an IrPt2(10-10) slab (P-3m1) (12.0 Å film) was studied in r2SCAN meta-GGA, where its surface energy equals 2.09 J/m2.
a K2NaIrH6(110) slab (Fm-3m) (5.7 Å film) was studied in GGA-PBEsol, where its surface energy equals 0.43 J/m2.
Within GGA-PBEsol, a copper germanium sulphide(010) slab (Fdd2) (5.6 Å film) is found to have a surface energy of 0.46 J/m2.
Within HISS, the (11-20) surface of Ta4SnC2As (P-6m2) (6.5 Å film) (remark: doubtful: it includes the strain energy of another functional's geometry) is found to have a surface energy of 2.38 J/m2.